Calculated properties

TiCu$_4$Si in Cmcm, orthorhombic was studied in r2SCAN, where its elastic shear modulus equals 63 GPa and its Young's modulus equals 167 GPa.
Within r2SCAN, SiC in P-3m1 is found to have an elastic shear modulus of 185 GPa and a Young's modulus of 432 GPa. In the lab, SiC (alpha, P63mc) shows a shear modulus of 178 GPa (ceramic, 298 K, sintered, >98 wt% SiC, bulk density 3.14-3.18 g/cm3). In the lab, SiC (phase not stated) shows a Young's modulus of 410 GPa (ceramic, 293 K).
MgCdO$_2$ in R$\bar{3}$m, rhombohedral was studied in r2SCAN, where its elastic shear modulus equals 77 GPa and its Young's modulus equals 198 GPa.
Within r2SCAN, Ba$_3$PbNiCrRe$_2$O$_{12}$ in R3m, rhombohedral is found to have an elastic shear modulus of 66 GPa and a Young's modulus of 175 GPa.
Within r2SCAN, Li$_3$MgHf$_8$Zr$_4$N$_{16}$ in P4/mmm, tetragonal is found to have an elastic shear modulus of 174 GPa and a Young's modulus of 420 GPa.
HfTaAl$_6$ in I4mm, tetragonal was studied in r2SCAN, where its elastic shear modulus equals 94 GPa and its Young's modulus equals 226 GPa.
Within r2SCAN, MoGa$_5$ in I4/mcm, tetragonal is found to have an elastic shear modulus of 17 GPa and a Young's modulus of 46 GPa.
Within r2SCAN, LuIrSi$_3$ in I4mm, tetragonal is found to have an elastic shear modulus of 59 GPa and a Young's modulus of 157 GPa.
Ba$_3$Ni$_2$O$_6$ in R$\bar{3}$c, rhombohedral was studied in r²SCAN+U, where its elastic shear modulus equals 52 GPa and its Young's modulus equals 135 GPa.
Within r2SCAN, Ti$_6$PtPb in F4$_1$32, cubic is found to have an elastic shear modulus of 75 GPa and a Young's modulus of 190 GPa.
Within r²SCAN+U, perovskite MnTiO$_3$ is found to have an elastic shear modulus of 104 GPa and a Young's modulus of 268 GPa.
Within r2SCAN, CuHgZnGaTe4 in I-4 is found to have an elastic shear modulus of 23 GPa and a Young's modulus of 59 GPa.
Ni$_2$Be$_2$Ga in I4/mmm, tetragonal was studied in r2SCAN, where its elastic shear modulus equals 59 GPa and its Young's modulus equals 159 GPa.
Within r2SCAN, GdCuO$_2$ in P6$_3$/mmc, hexagonal is found to have an elastic shear modulus of 32 GPa and a Young's modulus of 89 GPa.
Y$_2$GeO$_5$ in Pnma, orthorhombic was studied in r2SCAN, where its elastic shear modulus equals 78 GPa and its Young's modulus equals 200 GPa.
Within r²SCAN+rVV10, Cd$_2$ZnO$_3$ in Imm2, orthorhombic is found to have an elastic shear modulus of 20 GPa and a Young's modulus of 56 GPa.
Within r2SCAN, Na$_4$PoO$_5$ in P$\bar{1}$, triclinic is found to have an elastic shear modulus of 42 GPa and a Young's modulus of 103 GPa.
TaTcSi in Ima2, orthorhombic was studied in r2SCAN, where its elastic shear modulus equals 118 GPa and its Young's modulus equals 307 GPa.
Within r²SCAN+U+rVV10, MnV$_5$Cl$_{12}$ in C2/m, monoclinic is found to have an elastic shear modulus of 14 GPa and a Young's modulus of 36 GPa.
Within r2SCAN, ThNi$_2$Si$_2$ in P4/nmm, tetragonal is found to have an elastic shear modulus of 89 GPa and a Young's modulus of 226 GPa.
Within r2SCAN, TiNb$_4$MoGa$_2$ in P$\bar{4}$m2, tetragonal is found to have an elastic shear modulus of 52 GPa and a Young's modulus of 142 GPa.
Within r²SCAN+U, orthorhombic CuTa$_2$O$_6$ in Pmmm, orthorhombic is found to have an elastic shear modulus of 104 GPa and a Young's modulus of 264 GPa.
Within r²SCAN+rVV10, MgSb$_2$ in P2$_1$/c, monoclinic is found to have an elastic shear modulus of 13 GPa and a Young's modulus of 34 GPa.
LiBe$_6$ in R$\bar{3}$, rhombohedral was studied in r2SCAN, where its elastic shear modulus equals 55 GPa and its Young's modulus equals 139 GPa.